Simulation summary

With SevenNet-0 (machine-learned potential), we obtain for IrNiCu [I4mm] a bulk modulus of 264 GPa.
With MACE-MPA-0 (machine-learned potential), we obtain for the barium strontium gold phosphide BaSrAuP [F-43m, no. 216] a bulk modulus of 34 GPa.
With HSEsol, we obtain for MgVGe [P4/nmm] a bulk modulus of 104 GPa.
Calculations on NbPd [P4/mmm] with PET-OMAD-S (machine-learned potential) yield a bulk modulus of 184 GPa.
Calculations on Zr2GeN [P63/mmc, no. 194] with PBEsol yield a bulk modulus of 169 GPa.
With PBEsol, we obtain for intermetallic Mn3Ni2 [P4/mmm, no. 123] (remark: doubtful) a bulk modulus of 172 GPa.
Calculations on intermetallic Sr2PtZn [R3m, no. 160] with PET-OMat-S (machine-learned potential) yield a bulk modulus of 34 GPa.
With PET-OMat-S (machine-learned potential), we obtain for intermetallic RePt5 [Cmmm, no. 65] a bulk modulus of 253 GPa.
With PBEsol, we obtain for the francium bromide FrBr2 [C2/m, no. 12] a bulk modulus of 8 GPa.
With PET-OMAD-S (machine-learned potential), we obtain for Ba4SbSe2Br [I4/mmm] a bulk modulus of 31 GPa.
Calculations on SnPbSe4O12 [P-1, no. 2] with MACE-MPA-0 (machine-learned potential) yield a bulk modulus of 24 GPa.
Calculations on AuAl4Si [P4/mmm] with PET-OMat-S (machine-learned potential) yield a bulk modulus of 90 GPa.
Calculations on Ga2AlPSb2 [P3m1, no. 156] with PBEsol yield a bulk modulus of 59 GPa.
Calculations on CsHS3 [P21, no. 4] with PBEsol yield a bulk modulus of 11 GPa.
Calculations on intermetallic WNbMo4 [P-3m1, no. 164] with PET-OMat-S (machine-learned potential) yield a bulk modulus of 245 GPa.
With PET-MAD-S 1.6 (machine-learned potential), we obtain for the rubidium silver zirconium fluoride RbAgZrF6 [P312, no. 149] a bulk modulus of 24 GPa.
Calculations on intermetallic Zr2Au4ZnAl [P-3m1, no. 164] with PBEsol yield a bulk modulus of 151 GPa.
With HSE06, we obtain for intermetallic AgNiGaAl [P4mm, no. 99] a bulk modulus of 114 GPa.
With PBEsol, we obtain for intermetallic BaCd2AuZn [I4mm, no. 107] a bulk modulus of 54 GPa.
Calculations on the scandium carbide Sc3C [R-3m, no. 166] with MACE-MPA-0 (machine-learned potential) yield a bulk modulus of 61 GPa.
Calculations on the barium calcium beryllium antimonide BaCaBeSb2 [Cmc21, no. 36] with SevenNet-0 (machine-learned potential) yield a bulk modulus of 39 GPa.
Calculations on the silver copper tantalum telluride Ag2CuTaTe4 [P-42m, no. 111] with vdW-DF2 yield a bulk modulus of 17 GPa.
With PBEsol, we obtain for La2Ag2SiAl [P3m1] a bulk modulus of 72 GPa.
With PBEsol, we obtain for Ba3SrCd2Sb4 [Cm] a bulk modulus of 33 GPa.
With HSE06, we obtain for Hf2IrSi2 [Immm] a bulk modulus of 198 GPa.
Calculations on ZnSiO3 [Amm2, no. 38] with PBEsol yield a bulk modulus of 109 GPa. In experiments on ZnSiO3 (ilmenite), the bulk modulus is 216 GPa (K' assumed 4, static compression XRD).
With PET-MAD-S 1.6 (machine-learned potential), we obtain for Sn2CGe [P63mc, no. 186] a bulk modulus of 72 GPa.
Calculations on VIrGa [P-62m] with PBEsol yield a bulk modulus of 234 GPa.
With r²SCAN, we obtain for intermetallic Ti4WCu3 [P4/mmm, no. 123] a bulk modulus of 147 GPa.
Calculations on Mg2ZnN2 [C2/m] with PBEsol yield a bulk modulus of 93 GPa.
Calculations on the lutetium scandium tantalum oxide LuScTa2O8 [P2, no. 3] with PBEsol yield a bulk modulus of 161 GPa.
Calculations on KInMoWO8 [P3m1, no. 156] with PBEsol yield a bulk modulus of 31 GPa.